Simulation summary

With LDA, we obtain for a two-dimensional structure of BiSbTe3 (+6% biaxial strain in its plane) a wavenumber of the lowest-lying optical phonon at the Brillouin zone centre (negative if imaginary) of 43.59 cm^-1.
Calculations on Sb2Cr4O11 (C2/m) with r2SCAN yield a magnetization M of 0.47 μ_B/atom.
With PBE, we obtain for CoAu2Cu (C2/m) (at 6 GPa) a magnetization M of 0.43 μ_B/atom.
Calculations on Al2Ga2N3As (Cm) with PBE yield an average volume per atom of 13.8 Å³ per atom.
Calculations on CsAu (cesium auride) (Pm-3m, No. 221) with LDA (remark: without LO-TO splitting) yield a highest-frequency Γ mode without LO–TO splitting of 68 cm^-1.
Calculations on In6P3As2Sb (P1, No. 1) with PBEsol (remark: doubtful: it relaxed to a cell whose proportions differ from the given one's by over 8%) yield an average volume per atom of 27.7 Å³ per atom.
With SevenNet-0 (machine-learned potential), we obtain for a sheet of MoReS4 a formation enthalpy of -0.66 eV per atom.
With r2SCAN, we obtain for TiNbCAs (R3m, No. 160) (remark: doubtful: it includes the strain energy of another functional's geometry) a formation enthalpy of -0.78 eV per atom.